We ran rev-vdW-DF2 on interstitial F beneath the Si-terminated (10-11) surface of hexagonal MoSi2 (1.4 F/nm², most stable site at depth ≤ 2.15 Å) and found that its largest atomic displacement in the host lattice is 0.97 Å and its elastic strain energy stored in the host lattice is 2.88 eV.